Computed values

the aq. reaction producing SiH2F(NH2) + SiH4 from HF + SiH2(NH2)(SiH3) (1 molar in pure water, molecules treated as undissociated, explicit solvent omitted) was studied in LC-ωPBE-D3(BJ)/SMD//B3LYP-D4 (remark: checked against only a few measurements; the continuum hydrates HF too weakly), where its ΔG of reaction (25 °C) equals -141.3 kJ mol⁻¹.

Within LC-ωPBE-D3(BJ)/SMD//B3LYP-D4, the aq. reaction producing NH3 + GeF4 from HF + GeF3(NH2) (1 molar in pure water, molecules treated as undissociated, explicit solvent omitted) (remark: checked against only a few measurements; the continuum hydrates HF too weakly) is found to have a ΔG of reaction (25 °C) of 4.5 kJ mol⁻¹.